vacancy-ordered double perovskite SnRb₂Br₆ by HSE06@PBE → calculated band-gap energy 2.30 eV
TaC [P6₃/mmc] by rev-vdW-DF2 → electronic DOS in a window of about ±0.2 eV centered on the Fermi energy 0.424 states/eV per atom, average electron speed at the Fermi level 6.280 10⁵ m/s
Pb₄V₄O₁₃ [P1] by PBE+U → lattice constant a 7.189 Å, cell length b 7.293 Å, c lattice constant 7.300 Å
In₄Au₄NiTm₂ [P4/mmm] by GGA-PBE → average volume per atom 22.0 A^3/atom
Co₂Mo [Fd3̄m] by LAK → magnetization M 1.46 μB per atom
CuAg₃I₄ [P4̄3m], +2.4% biaxial strain in the (110) plane by GGA-PBE → hole effective mass m_h* harmonically averaged over directions 0.580 m0, strain energy 4.828 meV atom⁻¹, mean biaxial stress (tension positive) 0.960 GPa
Mn₂SrBaO₆ [P6̄m2], -2.4% uniaxial strain along [1-100] by GGA-PBE (remark: not the ground state; doubtful: the gap is so narrow that the bands may be inverted) → hole effective mass m_h* harmonically averaged over directions 3.084 m0
Li4Rh2ZnPb [R3m] by GGA-PBEsol → electronic DOS in a window of about ±0.2 eV centered on the Fermi energy 0.316 states/eV per atom